Simulation summary

When an O atom (of a hydroxyl; neighbours Zn at 1.96 Å (which has 4 O), In at 2.10 Å (5 O); H at 0.975 Å; 0.97 Å from the defect) at interstitial H (charge -1; as a hydroxyl; nearest metals Zn at 2.4 Å, Zn at 2.5 Å, In at 2.5 Å, In at 2.9 Å and In at 3.3 Å) in amorphous In-Ga-Zn oxide (In:Ga:Zn = 5:1:3) is calculated with LAK ΔSCF on r2SCAN geometries (remark: a learned potential made the glass; it may ionize in a larger cell; metals trap two of the electrons, and in HSE06 such forms are almost never as stable as charge +1; includes a lasting rearrangement of the glass; without the cell's charged background, about 0.2 eV higher per unit of positive charge), the O 1s core-level shift (CLS) from the mean O binding energy in the pristine film is 2.14 eV.